At the r2SCAN level, hexagonal SrPt4B (P6/mmm, hexagonal) shows a cell volume per atom of 16.7 Å3/atom. At the r2SCAN level, tetragonal Ti3GaC (P4/mbm, tetragonal) shows a resistivity–mean free path product along the worst axis of 19.9 ×10⁻¹⁶ Ω m².